Calculated properties

formula; space group; system; method; remark; result
Ti2W3Ta2; R-3m, No. 166; -; r2SCAN meta-GGA; -; formation energy 0.01 eV/atom
Au3Li2Er; P4/mmm, No. 123; lattice fixed to that of LaLi2Au3; HSE06 hybrid DFT; -; computed band gap 0.00 eV
hcp argon; -; -; rVV10; doubtful; hole mass (harmonic mean over directions) 2.537 m_e
zinc-blende BP; F-43m; -; DFT (PBEsol); -; hole mass (harmonic mean over directions) 0.277 m_e
Sc5SeS4; Immm; -1.5% uniaxial strain along [100], other dimensions held; r2SCAN-L; -; density of states within about 0.2 eV of the Fermi level 0.572 states/eV per atom
InMoHf2; P4/mmm, No. 123; -; MACE-MPA-0 (machine-learned potential); -; bulk modulus 143 GPa
C8H6Te2; P21/c; -; r2SCAN+rVV10; doubtful; hole mass (harmonic mean over directions) 1.343 m_e
BTe3O3F15; P63/m, No. 176; biaxially strained by +3% in the (0001) plane, cell otherwise fixed; r2SCAN meta-GGA; -; mean electron effective mass 1.24 m_e